Simulation summary

| formula | space group | method | effective mass of conduction electrons within the a–b plane [m_0] | c-axis electron effective mass [m_0] |
|---|---|---|---|---|
| AgPtIO6 | P-31c | r²SCAN | 0.71 | 0.56 |